DFT results

With r2SCAN, we obtain for an interface-adjacent O vacancy in the SiO2/4H-SiC(11-20) heterostructure (3.1 Å deep in the a-SiO2 layer measured from interface 1, bonded to 2 Si) (remark: one site in one model; shallow levels aren't counted) a lowest-energy charge state throughout the 4H-SiC gap of 0.00 e.